First-principles data

r2SCAN meta-GGA predicts that a neutral vacancy on the hafnium sublattice (V_Hf) (site 4 of 4) in Hf7TiC8 (P4/mmm, #123) (pure-element reservoirs, 32-atom supercell) has an energy of formation of 9.55 eV.
r2SCAN+SOC predicts that a neutral La-on-Pd antisite (site 3 of 3) in Ca3La3Pd4 (C2) (30-atom cell, from the pure elements) (remark: doubtful: it includes the strain energy of another functional's geometry) has an energy of formation of 2.88 eV.